First-principles data

Q: What does ωB97M-V//ωB97X-D3(BJ) give for gaseous Cu(NHMe) (name: (methylamido)copper)?
A: The Cu 4s character of the excess-electron orbital in the relaxed anion is 64 %, the N 2p character of the excess-electron orbital in the relaxed anion is 10 %, the Cu 3d character of the excess-electron orbital in the relaxed anion is 5 %, the fraction of the relaxed anion's excess-electron orbital outside the occupied free-atom shells is 17 % and the √⟨r²⟩ of the excess-electron orbital at the anion's equilibrium structure is 2.5 Å.